Simulation summary

According to r²SCAN+rVV10, monoclinic Bi$_2$GaSbTe$_6$ in Cm (+1.5% biaxial strain in the (100) plane, other dimensions held) (remark: doubtful) has a density of states N(E) averaged over approximately E$_F$ ± 0.2 eV of 0.070 states/eV per atom.

According to DFT (PBEsol), tetragonal O$_6$Pb$_2$RuZr in I4mm has a density of states N(E) averaged over approximately E$_F$ ± 0.2 eV of 0.298 states/eV per atom, an electron spin polarization in an energy window around E$_F$ of -78.01 % and a maximum spin magnetic moment on a single atom of 1.362 Bohr magnetons.

At the r2SCAN meta-GGA level, rhombohedral Hf$_2$N$_5$Zr$_3$ in R-3m (+0.5% uniaxial strain along [010]) shows a density of states N(E) averaged over approximately E$_F$ ± 0.2 eV of 0.312 states/eV per atom, a strain energy per atom of 0.346 meV atom⁻¹ and a σ$_{uniaxial}$ (tensile > 0) of 1.946 GPa.

According to DFT (PBEsol), rhombohedral BrCd$_2$Sb in R-3m has a density of states N(E) averaged over approximately E$_F$ ± 0.2 eV of 0.269 states/eV per atom and a mean magnitude of the group velocity on the Fermi surface of 7.011 10⁵ m/s.

At the revPBE level, Co2Ni2PtSi3 in Pm (on the lattice of Co2Ni2GeSi3) shows a density of states N(E) averaged over approximately E$_F$ ± 0.2 eV of 0.827 states/eV per atom, an electron spin polarization in an energy window around E$_F$ of -9.47 % and a maximum spin magnetic moment on a single atom of 0.505 Bohr magnetons.

At the SCAN level, rhombohedral CNZr$_3$ in R-3 shows a density of states N(E) averaged over approximately E$_F$ ± 0.2 eV of 0.698 states/eV per atom.

According to r2SCAN meta-GGA, cubic RhRuZn$_2$ in Fm-3m has a density of states N(E) averaged over approximately E$_F$ ± 0.2 eV of 1.163 states/eV per atom, a mean magnitude of the group velocity on the Fermi surface of 3.348 10⁵ m/s, an electron spin polarization in an energy window around E$_F$ of -67.77 % and a maximum spin magnetic moment on a single atom of 0.987 Bohr magnetons.

According to DFT-LDA, orthorhombic GaInP$_2$ in Pmmn has a density of states N(E) averaged over approximately E$_F$ ± 0.2 eV of 0.479 states/eV per atom.

At the DFT (PBEsol) level, CuAl in Pm-3m (on the lattice of NiAl) shows a density of states N(E) averaged over approximately E$_F$ ± 0.2 eV of 0.275 states/eV per atom, a mean magnitude of the group velocity on the Fermi surface of 8.845 10⁵ m/s, a stiffness matrix element C11 of 192.9 GPa, a stiffness matrix element C12 of 198.0 GPa and a stiffness matrix element C44 of 92.87 GPa.

According to DFT-LDA, trigonal Pt$_2$S$_3$Se$_3$V in P3m1 (on the lattice of SnPt2S3Se3) has a density of states N(E) averaged over approximately E$_F$ ± 0.2 eV of 0.354 states/eV per atom, an electron spin polarization in an energy window around E$_F$ of 75.84 % and a maximum spin magnetic moment on a single atom of 1.492 Bohr magnetons.

At the DFT (PBEsol) level, Au2MnSn in Fm-3m shows a density of states N(E) averaged over approximately E$_F$ ± 0.2 eV of 0.314 states/eV per atom, a mean magnitude of the group velocity on the Fermi surface of 7.837 10⁵ m/s, an electron spin polarization in an energy window around E$_F$ of -36.80 % and a maximum spin magnetic moment on a single atom of 3.898 Bohr magnetons.

According to optB88-vdW, L10 NiCu in P4/mmm (-1% uniaxial strain along [110]) (remark: doubtful) has a density of states N(E) averaged over approximately E$_F$ ± 0.2 eV of 1.171 states/eV per atom.